With PBEsol, we obtain for the band of the Si-O stretch of OH bonded to Si (mixed with the bend of OH bonded to Si; motion of the slab's own bonds; the highest in wavenumber of 3 such; one mode per cell) at the reacting site before the step O-H* + O-SiMe2(NMe2)* → (O)2SiMe2* + HNMe2 (earlier: SiMe2(NMe2)2 binds at O-H and loses NMe2 as HNMe2) on amorphous SiO<sub>2</sub> surface carrying 4.1 × 10¹⁴ OH/cm² (1.5 nm² per periodic cell) (remark: not checked against measurements; one small patch, and a learned potential made the glass) an infrared band strength per cell for out-of-plane polarisation of 0.1 km/mol.